Simulation summary

1. Pt(111) (Fm-3m) on top of BaF<sub>2</sub>(111) (Fm-3m): r2SCAN+rVV10 (remark: this method failed a lab check: work of separation) work of separation 0.607 J/m²
2. I41/amd ScVO4(101) on P63/mmc BN(0001): r2SCAN+rVV10 work of separation 0.421 J/m², shortest nearest-neighbour distance across the interface 2.72 Å, interfacial dipole energy 0.498 eV